Simulation summary

| formula | system | functional | remark | core-level Cu 2p3/2 binding energy (from the Fermi level, calibrated to one measured line) [eV] | core-level Cu 2p3/2 binding-energy shift (relative to the substrate's own line) [eV] |
|---|---|---|---|---|---|
| adsorbate-free Cu(111) | surface Cu atom (bonded to 9 Cu, and to C of the adsorbate; level with the adsorbate-free surface's top heavy atom) beside intact adsorbed dicobalt hexacarbonyl tert-butylacetylene, adsorbed at a surface density of 0.67 × 10¹⁴ per cm² | PBEsol ΔSCF on r2SCAN+rVV10 geometries | its lab check passed, but had no case like this; partly dissociated, with a bond stretched by over 18% | 932.72 | -0.10 |